Calculated properties

Compound, System, Method, Remark, Result
"amorphous mixed oxide of indium, gallium and zinc in the atomic proportions 2:3:1", "O atom (neighbours Ga at 1.87 Å (which has 4 O), Ga at 1.93 Å (4 O), Ga at 1.94 Å (5 O); 2.69 Å from the defect) at an O vacancy (charge +2; the missing O was bonded to 1 In, 2 Ga and 1 Zn; nearest metals Zn at 2.2 Å, Ga at 2.3 Å, Ga at 2.3 Å, In at 2.5 Å and Ga at 3.3 Å), spectrum broadened by 1 eV, photon energies calibrated using the experimental ZnO peak", LAK with a full core hole on r2SCAN geometries, not checked against measurements; a learned potential made the glass; includes a lasting rearrangement of the glass, "O K-edge XANES peak height (absolute cross section, peak 1 of 3) 1.21 Mb; oxygen K-edge photoabsorption cross section at peak 2 of 3 0.94 Mb; maximum cross-section of the 3rd of 3 peaks in the O K-edge absorption spectrum 0.39 Mb"
amorphous In-Zn-O with In:Zn = 2:1, "O atom (of a hydroxyl; neighbours In at 2.19 Å (which has 6 O), In at 2.22 Å (6 O), In at 2.25 Å (6 O); H at 1.012 Å; 1.01 Å from the defect) at interstitial H (charge +1; as a hydroxyl; nearest metals In at 2.6 Å, In at 2.7 Å, In at 2.8 Å, In at 2.9 Å and In at 3.0 Å), spectrum broadened by 1 eV, photon energies calibrated using the experimental ZnO peak", r2SCAN with half a core hole, not checked against measurements; a learned potential made the glass, "O K-edge XANES peak height (absolute cross section, peak 1 of 2) 0.77 Mb; oxygen K-edge photoabsorption cross section at peak 2 of 2 1.52 Mb"
amorphous Ga-Zn oxide (Ga:Zn = 1:5), "O atom (of a hydroxyl; neighbours Zn at 1.94 Å (which has 4 O), Zn at 2.01 Å (4 O), Zn at 2.10 Å (4 O); H at 0.994 Å; 0.99 Å from the defect) at interstitial H (charge +1; as a hydroxyl; nearest metals Zn at 2.5 Å, Ga at 2.5 Å, Zn at 2.5 Å, Zn at 2.6 Å and Zn at 2.7 Å), 1 eV broadening, energy scale calibrated to ZnO's measured peak", r2SCAN with a full core hole, not checked against measurements; a learned potential made the glass, "O K-edge XANES peak height (absolute cross section, peak 1 of 3) 0.84 Mb; oxygen K-edge photoabsorption cross section at peak 2 of 3 1.41 Mb; maximum cross-section of the 3rd of 3 peaks in the O K-edge absorption spectrum 0.44 Mb"
amorphous In-Zn oxide (In:Zn = 5:1), "O atom (neighbours Zn at 1.93 Å (which has 4 O), In at 2.05 Å (5 O), In at 2.13 Å (6 O)), defect-free, quenched sample 5, 1 eV broadening, energy scale calibrated to ZnO's measured peak", r2SCAN with a full core hole, not checked against measurements; a learned potential made the glass, "O K-edge XANES peak height (absolute cross section, peak 1 of 4) 1.03 Mb; oxygen K-edge photoabsorption cross section at peak 2 of 4 0.73 Mb; maximum cross-section of the 3rd of 4 peaks in the O K-edge absorption spectrum 0.71 Mb; oxygen K-edge X-ray absorption cross section at peak 4 of 4 0.61 Mb"
InGaZnO4 quenched into the amorphous state at 3 K ps⁻¹, "O atom (neighbours Ga at 1.82 Å (which has 4 O), Zn at 2.03 Å (4 O), In at 2.10 Å (6 O)), non-defective cell, melt-quench realization 5, spectrum broadened by 1 eV, photon energies calibrated using the experimental ZnO peak", r2SCAN with half a core hole, not checked against measurements; a learned potential made the glass, "O K-edge XANES peak height (absolute cross section, peak 1 of 2) 1.07 Mb; oxygen K-edge photoabsorption cross section at peak 2 of 2 1.09 Mb"
amorphous Ga-Zn-O with Ga:Zn = 1:1, "mean spectrum of 8 random O atoms, non-defective cell, melt-quench realization 4, spectrum broadened by 1 eV, photon energies calibrated using the experimental ZnO peak", r2SCAN with a full core hole, not checked against measurements; a learned potential made the glass, σ_abs at the only O K-edge peak 1.04 Mb
amorphous Ga-Zn oxide (Ga:Zn = 5:1), "O atom (of a hydroxyl; neighbours Ga at 1.83 Å (which has 4 O), Ga at 2.06 Å (5 O); H at 0.973 Å; 0.97 Å from the defect) at interstitial H (charge +1; as a hydroxyl; nearest metals Ga at 2.4 Å, Zn at 2.6 Å, Ga at 2.6 Å, Zn at 3.1 Å and Ga at 3.1 Å), 1 eV broadening, energy scale calibrated to ZnO's measured peak", r2SCAN with half a core hole, not checked against measurements; a learned potential made the glass; includes a lasting rearrangement of the glass, "O K-edge XANES peak height (absolute cross section, peak 1 of 2) 1.41 Mb; oxygen K-edge photoabsorption cross section at peak 2 of 2 1.02 Mb"
amorphous In-Ga-O with In:Ga = 2:1, "O atom (neighbours Ga at 1.89 Å (which has 5 O), Ga at 1.90 Å (4 O), In at 2.18 Å (5 O)), non-defective cell, melt-quench realization 1, spectrum broadened by 1 eV, photon energies calibrated using the experimental ZnO peak", r2SCAN with a full core hole, not checked against measurements; a learned potential made the glass, "O K-edge XANES peak height (absolute cross section, peak 1 of 3) 1.04 Mb; oxygen K-edge photoabsorption cross section at peak 2 of 3 1.06 Mb; maximum cross-section of the 3rd of 3 peaks in the O K-edge absorption spectrum 0.39 Mb"